the displacement of one H₂O from [Zn(H₂O)₆]²⁺(aq) by CO₃²⁻(aq) to form [Zn(HCO₃)(OH)(H₂O)₄](aq) (ligand, in any protonation state: carbonate) was studied in r2SCAN-D4/SMD//B3LYP-D4 with 12 explicit outer waters (remark: the same calculation in ωB97M-V/SMD missed its lab check; the method's mean absolute error on like measurements is 1.9 log units), where its log10 of the binding constant at 25 °C equals 5.8.